First-principles data

Sc2MgSe4 (R3m); DFT-r2SCAN; ρ 3.883 g/cm³; mean nearest-neighbour distance 2.615 Å; unit-cell edge length a 4.300 Å; lattice parameter c 34.46 Å; average distance from the Se site to its first coordination shell 2.680 Å